CuPt-ordered GaP0.5As0.5 / DFT (r2SCAN) / computed lowest direct bandgap 1.440 eV; vs measured: GaP0.5As0.5 (alloy, F-43m): smallest direct gap 2.04 eV (polycrystal, 1e+17 carriers per cm³, 300 K, electroreflectance)